Q: What does r2SCAN give for FeNiGe (P63/mmc)?
A: The heat of formation is -0.13 eV per atom.

Task: estimate the r2SCAN result for Hf4SnC2Bi (P-6m2, no. 187).
Answer: heat of formation -0.74 eV per atom

Task: estimate the r2SCAN result for GdC6N9 (Cmcm).
Answer: heat of formation -0.03 eV per atom

Task: estimate the r2SCAN+U result for Ca3V5O12 (C2/c, no. 15).
Answer: heat of formation -2.85 eV per atom

Task: estimate the r2SCAN+rVV10 result for Na3Y2PuTe6 (C2/m, no. 12).
Answer: heat of formation -1.51 eV per atom

Task: estimate the r2SCAN+U result for Ca2MnIrO6 (C2/m, no. 12).
Answer: heat of formation -2.22 eV per atom

Task: estimate the r2SCAN result for RuB (P63/mmc).
Answer: heat of formation -0.29 eV per atom

Q: What does r2SCAN give for BaTi12S16 (Cm, no. 8)?
A: The heat of formation is -1.73 eV per atom.

Q: What does r2SCAN give for Rb3Li2MgF9 (P-3m1, no. 164)?
A: The heat of formation is -2.76 eV per atom.

Task: estimate the r2SCAN result for Mg2PtSi (P63/mmc, no. 194).
Answer: heat of formation -0.66 eV per atom

Q: What does r2SCAN+rVV10 give for Tl3CmS3 (P21/m, no. 11)?
A: The heat of formation is -1.11 eV per atom.

Task: estimate the r2SCAN result for Ni4SnAs3 (Imm2, no. 44).
Answer: heat of formation -0.28 eV per atom